Formula & Symmetry & Case & Method & Remark & Result \\
\hline
Sr₂AlNbO₆ & No. 123 & under uniaxial strain of -2% in the [001] direction & PBEsol & - & elastic strain energy 4.106 meV atom⁻¹; uniaxial stress σ (positive in tension) -5.555 GPa \\
InAl₃BAs₅ & No. 160 & applied [11-20]–[1-100] shear of +1.5% & AM05 & doubtful: the k-mesh, or the interpolation on it, may be too coarse & elastic strain energy 0.415 meV atom⁻¹; tangential stress 0.479 GPa \\